Calculated properties

Formula  Space group  Theory  Result
Y2Ir3Al  R-3m, no. 166  r²SCAN  density 12.14 g/cm³; E_hull (compound itself excluded from the hull) -20 meV per atom; cohesive energy (E_coh) 6.52 eV per atom; density of states at the Fermi energy 0.47 per eV per atom
CaIn2N2  R-3m  r²SCAN  density 6.07 g/cm³; E_hull (compound itself excluded from the hull) -80 meV per atom; cohesive energy (E_coh) 3.86 eV per atom
Rb2Ag3In  Pmma, no. 51  r²SCAN  density 5.61 g/cm³; E_hull (compound itself excluded from the hull) 12 meV per atom; cohesive energy (E_coh) 2.15 eV per atom; density of states at the Fermi energy 0.15 per eV per atom
As3Se2  R-3m, no. 166  r2SCAN+D4  density 5.60 g/cm³; E_hull (compound itself excluded from the hull) 76 meV per atom; density of states at the Fermi energy 0.41 per eV per atom
LiPd6Te  I4/mmm, no. 139  r²SCAN  density 10.48 g/cm³; E_hull (compound itself excluded from the hull) 14 meV per atom; cohesive energy (E_coh) 3.86 eV per atom; density of states at the Fermi energy 0.53 per eV per atom
Fe14CoGe  Cmmm, no. 65  r²SCAN  density 8.04 g/cm³; E_hull (compound itself excluded from the hull) 14 meV per atom; cohesive energy (E_coh) 4.67 eV per atom; density of states at the Fermi energy 0.49 per eV per atom
YCr(BO3)2  R-3, no. 148  r²SCAN  density 4.22 g/cm³; E_hull (compound itself excluded from the hull) 14 meV per atom; cohesive energy (E_coh) 6.64 eV per atom
BaCu8P4  I4/m, no. 87  r²SCAN  density 6.48 g/cm³; E_hull (compound itself excluded from the hull) -33 meV per atom; cohesive energy (E_coh) 3.95 eV per atom; density of states at the Fermi energy 0.29 per eV per atom
FeGa2O4  Imma, no. 74  r2SCAN+U  density 5.90 g/cm³; E_hull (compound itself excluded from the hull) 17 meV per atom
chalcopyrite MgSnAs2  I-42d  r2SCAN+rVV10  density 4.45 g/cm³; E_hull (compound itself excluded from the hull) -23 meV per atom; cohesive energy (E_coh) 3.24 eV per atom
Bi24V2O41  P222, no. 16  r²SCAN  density 8.81 g/cm³; E_hull (compound itself excluded from the hull) -9 meV per atom; cohesive energy (E_coh) 4.14 eV per atom
La5C2I9  P-1, no. 2  r2SCAN+rVV10  density 5.43 g/cm³; E_hull (compound itself excluded from the hull) -18 meV per atom; cohesive energy (E_coh) 4.64 eV per atom
Bi5Fe2O12  C2/m, no. 12  r2SCAN+U  density 8.65 g/cm³; E_hull (compound itself excluded from the hull) 57 meV per atom; density of states at the Fermi energy 0.27 per eV per atom
HfIrZn  Pnma  r²SCAN  density 14.38 g/cm³; E_hull (compound itself excluded from the hull) 99 meV per atom; cohesive energy (E_coh) 5.71 eV per atom; density of states at the Fermi energy 0.35 per eV per atom
Ba2ThO4  Pbam, no. 55  r²SCAN  density 7.01 g/cm³; E_hull (compound itself excluded from the hull) -20 meV per atom; cohesive energy (E_coh) 6.45 eV per atom
ZrTaSi  Pnma  r²SCAN  density 9.27 g/cm³; E_hull (compound itself excluded from the hull) -44 meV per atom; cohesive energy (E_coh) 6.89 eV per atom; density of states at the Fermi energy 0.53 per eV per atom